ReWSe3Te in P3m1 by r2SCAN+D3(BJ) → enthalpy of formation -0.27 eV per atom
Mo3IrPt2 in P4/mmm by HSE06 (remark: doubtful: it includes the strain energy of another functional's geometry) → enthalpy of formation -0.32 eV per atom
Sc2SbSe in R3m by PET-MAD-S 1.6 (machine-learned potential) → enthalpy of formation -1.37 eV per atom
Y4Al2O in I4/mmm by LDA → enthalpy of formation -1.15 eV per atom
Ca2ScN3 in Immm by r²SCAN → enthalpy of formation -0.95 eV per atom
BaZnAlSi2 in I-4m2 by PBEsol → enthalpy of formation -0.31 eV per atom
SrSn2SbAs in C2/m by vdW-DF-cx → enthalpy of formation -0.52 eV per atom
Hf2CSn in R3m by r²SCAN → enthalpy of formation -0.84 eV per atom
Ba2AuO2Br in R-3m by HSE06 (remark: doubtful: it includes the strain energy of another functional's geometry) → enthalpy of formation -2.13 eV per atom
SnGeSTe in Pmn21 by LDA → enthalpy of formation -0.25 eV per atom
Sc4P3N in Pm-3m by PET-OMat-S (machine-learned potential) → enthalpy of formation -1.36 eV per atom
Pt10CuNi in Imm2 by r²SCAN (remark: doubtful) → enthalpy of formation 0.01 eV per atom
Mg3HfTi2Ir3Ga3 in Imm2 by TM → enthalpy of formation -0.57 eV per atom
Sr3SSe2 in P-3m1 by HSE06 → enthalpy of formation -2.28 eV per atom
Lu3ScHf2C4 in C2 by PET-MAD-S 1.6 (machine-learned potential) → enthalpy of formation -0.67 eV per atom
Ag2HgPbTe4 in I-42m by N12 → enthalpy of formation -0.05 eV per atom